First-principles data

compound & symmetry & system & theory & remark & electron effective mass [m0] \\
\hline
KSeO$_{2}$H & P2$_{1}$/m, No. 11 & - & DFT (LDA) & doubtful & 1.26 \\
Sc$_{2}$H$_{2}$IBr$_{3}$ & P3m1, No. 156 & - & r²SCAN+D3(BJ) & - & 1.75 \\
YScInN$_{3}$ & Imm2, No. 44 & - & DFT-r2SCAN & - & 0.42 \\
Cs3LaIn2S6 & Cm & - & DFT-r2SCAN & - & 0.34 \\
Fr4ZnAsP & R3m & - & DFT-r2SCAN & - & 0.23 \\
Ba$_{2}$Mg$_{3}$CdSb$_{4}$ & C222, No. 21 & - & SCAN & - & 0.29 \\
KBa$_{2}$BiO$_{5}$ & Immm, No. 71 & - & DFT-r2SCAN & - & 0.76 \\
Ge2Bi2STe4 & R3m & - & DFT-r2SCAN & - & 0.23 \\
AlGa$_{3}$S$_{2}$Te$_{4}$ & P1, No. 1 & - & DFT-PBEsol & - & 0.31 \\
InBiTe$_{2}$ & R3m, No. 160 & - & rSCAN & - & 0.23 \\
Na$_{4}$Li$_{2}$PSb & Amm2, No. 38 & - & DFT-PBEsol & - & 0.11 \\
NaAgSe & Cmme, No. 67 & - & DFT-r2SCAN & doubtful: it relaxed to a cell whose proportions differ from the given one's by over 8% & 0.50 \\
ZnAgGaTe$_{3}$ & Cm, No. 8 & - & DFT-r2SCAN & - & 0.08 \\
Cd$_{5}$ZnS$_{2}$Te$_{4}$ & P3m1, No. 156 & - & r²SCAN+SOC & - & 0.10 \\
CdSnO$_{3}$ (cadmium metastannate) & R3c, No. 161 & - & SCAN & - & 0.18 \\
SnSi3O8 & Pmmm & - & MS-B86bl & - & 0.35 \\
LiTlS & P4/nmm, No. 129 & - & DFT (LDA) & - & 0.23 \\
GaAlNAs & Cc & - & TM & doubtful & 0.18 \\
Na2In2S3Se & C2 & - & DFT-r2SCAN & - & 0.28 \\
Mg2GaAsN4 & Pmn21 & - & DFT-PBEsol & - & 0.22 \\
RbCsSc$_{2}$Te$_{4}$ & P-6m2, No. 187 & - & rSCAN & - & 0.63 \\
Sn$_{2}$HfSiO$_{8}$ & C2/m, No. 12 & - & mBJ & - & 0.38 \\
ScAuO$_{2}$ & P6$_{3}$/mmc, No. 194 & biaxially strained by +1% in the (0001) plane & AM05 & - & 0.60 \\
Ga$_{2}$Al$_{3}$P$_{3}$N$_{2}$ & R3m, No. 160 & - & DFT-HSE06 & doubtful: the gap is so narrow that the bands may be inverted & 0.16 \\
KIBr$_{2}$ & R-3m, No. 166 & - & DFT-r2SCAN & - & 0.90 \\
SnPtS$_{4}$ & Imma, No. 74 & - & DFT (LDA) & - & 0.40 \\
SrZnO$_{2}$ (strontium zincate) & R-3m, No. 166 & - & PBEsol+D3(BJ) & - & 0.51 \\
Sr$_{2}$AuP & Fm-3m, No. 225 & - & rMS-RPBEl & - & 0.17 \\
KMgAgTe$_{2}$ & I-4m2, No. 119 & - & TASK & - & 0.26 \\
TlInSeI6 & I-4 & - & TM & - & 0.55 \\
Ca2WO5 & C2/c & - & SOGGA & - & 0.98 \\
SrHfNbVO$_{8}$ & Cm, No. 8 & - & DFT-PBEsol & - & 1.37 \\